Computed values

With PBE+U, we obtain for Hf2ZrPb3O9 (Cmmm, No. 65) (remark: doubtful) a mean electron effective mass of 0.27 electron masses.

With PBE, we obtain for HfAl2BaO6 (R3, No. 146) a mean electron effective mass of 0.43 electron masses.

With TPSS, we obtain for MoW3Se8 (Imm2, No. 44) (-2.25% (010) biaxial strain) (remark: doubtful) a mean electron effective mass of 0.40 electron masses.

Calculations on CdMgTe2 (P-4m2) with PBEsol yield a mean electron effective mass of 0.12 electron masses.

Calculations on ZrBaO3 (I4/mcm, No. 140) (uniaxially strained by -1% along [001]) with PBEsol yield a mean electron effective mass of 0.49 electron masses.

With SCAN, we obtain for InScAl2N4 (P2/m, No. 10) (+2.4% strain along [001], no Poisson relaxation) (remark: doubtful) a mean electron effective mass of 0.41 electron masses.

Calculations on Os4GeSi3 (R3) with PBEsol yield a mean electron effective mass of 1.70 electron masses.

With TASK, we obtain for ZnPbNCl (P3m1, No. 156) ((0001) plane strained biaxially by +3%, remaining dimensions unchanged) a mean electron effective mass of 0.45 electron masses.

Calculations on Ge4SSe3 (P-1) with rev-vdW-DF2 yield a mean electron effective mass of 0.24 electron masses.

Calculations on Ga2GeSiO7 (Cm, No. 8) with r2SCAN yield a mean electron effective mass of 0.34 electron masses.

Calculations on AsAlO3 (R3m, No. 160) (under 4.5 GPa) with PBE yield a mean electron effective mass of 0.70 electron masses.

Calculations on SnK2F4 (I4/mmm, No. 139) with PBEsol yield a mean electron effective mass of 0.93 electron masses.

Calculations on TiSiO4 (P2, No. 3) with WC (remark: doubtful) yield a mean electron effective mass of 4.93 electron masses.

With PBE+D3(BJ), we obtain for AlBa3As3 (Cmce, No. 64) (+2.25% shear deformation between [010] and [001]) a mean electron effective mass of 0.66 electron masses.

Calculations on Ge2Si5 (Imma, No. 74) with PBE (remark: doubtful) yield a mean electron effective mass of 0.28 electron masses.

With rev-vdW-DF2, we obtain for Bi2Sb2S3Te3 (R3m, No. 160) (remark: doubtful: the k-points may have missed a band edge, or a crossing of bands) a mean electron effective mass of 0.65 electron masses.